{"compound": "monoclinic Sr5Ge2N6", "space_group": "C2/c, #15", "method": "r²SCAN+rVV10", "smallest splitting between the lowest and next conduction bands near the conduction band minimum [eV]": 0.91, "minimum directional electron effective mass [m_0]": 0.27, "heaviest principal electron mass [m_0]": 0.36, "splitting between the spin-up and spin-down conduction band minima [eV]": 0.00, "splitting between the lowest and next conduction bands at the conduction band minimum [eV]": 1.20, "smallest energy separation to the next band among states near the valence band maximum [eV]": 0.00}
{"compound": "Ca3Au2Cd3", "space_group": "P-62m", "system": "(11-21) surface", "method": "RPBE", "remark": "relaxed again to a volume 8% larger than its try's", "C adsorption energy (RPBE) [eV]": 3.96}
{"compound": "Zr4SiC3", "space_group": "P63/mmc", "method": "DFT-LDA", "average volume per atom [A^3/atom]": 14}
{"compound": "alpha-Ta2C", "space_group": "P-3m1", "system": "(01-12) surface", "method": "r2SCAN meta-GGA", "E_surf [J m⁻²]": 3.1}
{"compound": "monoclinic RhGeTe4", "space_group": "C2/m, #12", "method": "r²SCAN+rVV10", "compression modulus [GPa]": 56}
{"compound": "Sr(N3)2", "space_group": "Fddd", "method": "r²SCAN+rVV10", "E_form [eV per atom]": -0.3, "measured": "formation enthalpy 6.8 kJ/mol"}
{"compound": "monoclinic Cd4GeSe6", "space_group": "Cc, #9", "method": "the study of doping limits (r²SCAN+rVV10, against HSE06's band edges)", "n-type Fermi-level limit below E_C [eV]": -0.22, "VBM-referenced Fermi energy at the hole-doping limit [eV]": 0.39, "minimum of the electron and hole doping limits [eV]": -0.22}
{"compound": "orthorhombic WInO4", "space_group": "Cmmm, #65", "method": "r²SCAN+rVV10", "shear modulus G [GPa]": 90, "modulus of elasticity in tension [GPa]": 238}